formula; space group; system; theory; remark; result
LiInS2; Pna21; (100) surface, 6.9 Å film; r2SCAN+D3(BJ)-ATM; -; surface energy per unit area 0.64 J m⁻²
ordered Sn₀.₅Ge₀.₂₅Si₀.₂₅; P2₁/m; (010) face, 4.3 Å layer with hydrogen surface passivation; SevenNet-0+D3(BJ) (machine-learned potential); -; E_surf with the bulk solid and H₂ molecules as reference states 0.314 J m⁻²
Sr₂RuH₆; Fm3̄m; -; HSE; -; calculated energy band gap 3.65 eV
VCoNi₂Si₅; Imm2; (100) face, 3.8 Å thick film; vdW-DF3-opt2; -; vacuum work function 4.73 eV
V₄AuAsN₂; P6̄m2; (112̄0) face, 4.5 Å thick film; PBEsol+DMFT; -; "largest persistent d-electron local moment in the paramagnet 0.451 Bohr magnetons; largest equal-time local magnetic moment of any d shell 1.869 Bohr magnetons; quasi-particle mass in units of the bare band mass 1.402"
TiRu₂Ni; P4/mmm; -; r²SCAN; -; cell volume per atom 13.1 Å3/atom
CrPt₅As; P4/mmm; -; optB88-vdW; -; "N(E) within ~0.4 eV of EF 0.761 states/eV per atom; spin polarization P close to the Fermi level 66.57 %; largest single-site spin moment (m_max) 2.966 Bohr magnetons"
WAs; Cmcm; -; vdW-DF-C09; doubtful: it includes the strain energy of another functional's geometry; ΔHf 0.24 eV atom⁻¹
Rb₂NiS₂; -; (010)-oriented film, thickness ≈ 11 Å, indices referred to the ordered cell; GGA-PBEsol; -; "lattice parameter along the a axis 3.437 angstrom; cell parameter along the b axis 9.770 angstrom; average nearest-neighbor distance ⟨dNN⟩ 2.602 angstrom; thickness between the outermost atoms 9.697 angstrom"
HfAuN; I4/mmm; (100) face, 7.7 Å thick film; mBEEF; -; vacuum work function 3.94 eV
Y2CI2; -; Sc substituting for Y in a sheet, 1 in 14; r²SCAN; -; "lattice parameter along the a axis 3.863 angstrom; thickness between the outermost atoms 6.968 angstrom; avg. dopant–NN distance (3 neighbors) 2.462 angstrom; relative change in area per atom -0.714 %"
Ca₄Ir₂PdPtN₄; Fmmm; -; PET-OMat-S (machine-learned potential); -; bulk modulus K 107 GPa
GdAu2Si2; I4/mmm; (100) surface, 4.2 Å film; r²SCAN; -; net spin moment 1.44 μB per atom
Cs3RbF8; Immm; -; GGA-PBEsol; -; cell volume per atom 19.9 Å3/atom
CsGeBiBr6; P312; (11-20) surface, 7.3 Å film; GGA-PBEsol; -; "average nearest-neighbor distance ⟨dNN⟩ 2.776 angstrom; z_max − z_min of the slab's atomic positions 6.463 angstrom; minimum atomic pair distance r_min 2.546 angstrom"
Mg₃Y₃Ir₂Au; -; (101̄0)-oriented film, thickness ≈ 13 Å, indices referred to the ordered cell; TASK; -; N(E) within ~0.2 eV of EF 0.546 states/eV per atom
Ag5Cu; P4/mmm; neutral Cu vacancy, 24-atom cell; HSE; -; N(E) within ~0.4 eV of EF 0.237 states/eV per atom
Zr₄NbC₄; I4/m; -; HSE12s; -; calculated energy band gap 0.00 eV
AgTaO₃; R3̄c; Nb incorporated on the Ta sublattice, 1/8 substitution; r²SCAN; -; "calculated widest gap in the density of states around EF 2.067 eV; calculated electronic gap between occupied and empty levels 2.067 eV"
NbVMo3; Cmcm; (001) surface, 6.6 Å film; GGA-PBEsol; -; vacuum work function 4.73 eV
LaInPo₂; Amm2; (010) face, 8.9 Å thick film; GGA-PBEsol; -; valence band maximum below the vacuum level 4.42 eV
NiAg₈In₅; Pm; -; r2SCAN+rVV10; -; N(E) within ~0.4 eV of EF 0.328 states/eV per atom
NbFeNiGa; I4̄m2; neutral Ni vacancy, pure-element reservoirs, 32-atom supercell; mBEEF; doubtful: it includes the strain energy of another functional's geometry; formation enthalpy 1.45 eV
Ta₄Mo₃Ir; Pmmm; -; HSE; -; bulk modulus K 263 GPa
AuAg12Sn3; Amm2; neutral Ag vacancy (site 4 of 7), 32-atom cell, from the pure elements; GGA-PBEsol; -; formation enthalpy 0.59 eV
AgSnCl₃; R3̄; -; r²SCAN; -; ΔHf -0.90 eV atom⁻¹
InGa₆As₅Sb₂; Imm2; neutral Ga vacancy (site 5 of 6), 28-atom host supercell; r²SCAN; -; "mean outward relaxation of the nearest neighbours around the defect -0.334 angstrom; maximum host-atom displacement Δr_max 0.383 angstrom"
GdIrIn; P31m; Pd substituting for Ir (next to 6 Gd and 3 In), 1 in 9; HSE; doubtful: it includes the strain energy of another functional's geometry; substitutional energy -0.62 eV
Hf₂Ta₂WC₅; R3̄m; Mo incorporated on the W sublattice, 1/4 substitution; r2SCAN-L; doubtful: it includes the strain energy of another functional's geometry; substitutional energy -0.32 eV
Ca₃Y₃P₃Te₂S; Cm; -; DFT-LDA; doubtful: the gap is so narrow that the bands may be inverted; conduction-band effective mass 0.27 m_0
Ga₇N₂P₅; I4̄m2; Cd incorporated on the Ga sublattice (site 4 of 4), 14.3% Cd substitution; GGA-PBEsol; -; calculated electronic gap between occupied and empty levels 0.000 eV
L12 Pt3In; Pm-3m; (311) surface, 6.0 Å film; HSE; doubtful: it includes the strain energy of another functional's geometry; surface energy per unit area 1.75 J m⁻²